Calculated properties

Ag3LiPd2Y6 in I4mm | BEEF-vdW | volume: 24 Å³/atom
Hf2Ge2SeS in P4mm | DFT-PBEsol | volume: 18 Å³/atom
Pb4Se3Te in C2/m | DFT (LDA) | volume: 28 Å³/atom
antiperovskite AlGd3C | PBEsol+U | volume: 24 Å³/atom
Cs3TaSe2Po2 in Fmm2 | DFT-PBEsol | volume: 45 Å³/atom
CuAg2Pt3 in P-3m1, -2% [11-20] uniaxial strain | HSE12s | volume: 15 Å³/atom
Ni4Li2As3P in Amm2 | SOGGA11 | volume: 15 Å³/atom
AgSr2 in Pnnm, at 4 GPa | DFT (LDA) | volume: 34 Å³/atom